First-principles data

## ordered GaIn0.5Al0.5O3 (space group No. 8)
MACE-MPA-0 (machine-learned potential) results
volume per atom: 11.6 Å³/atom

## LiPd2Sn (space group Fm-3m), Cu substituting for Pd, 1 in 16
PET-OMat-S (machine-learned potential) results
ΔE_sub: 1.02 eV